Q: What does DFT-HSE06 give for As2 O9 Sr2 V1 (Cc)?
A: The computed direct gap Eg^dir is 3.44 eV, the mass density is 4.71 g/cm3 and the energy above the convex hull of competing phases is -11 meV atom⁻¹.